1. Pu2Pt (Pnma), (001) surface, 9.2 Å film: MACE-MPA-0 (machine-learned potential) specific surface energy 1.0 J/m2
2. CsY2TlSe4 (P-6m2), (11-20) surface, 4.1 Å film: optPBE-vdW (remark: doubtful: it includes the strain energy of another functional's geometry) specific surface energy 0.5 J/m2